Simulation summary

1. hcp Co (P63/mmc), (10-10) facet, 10.8 Å film: PBEsol average DOS within approximately ±0.2 eV of the Fermi level 0.955 states/eV per atom, spin polarisation near the Fermi level -68.60 %, largest single-site spin moment (m_max) 1.791 Bohr magnetons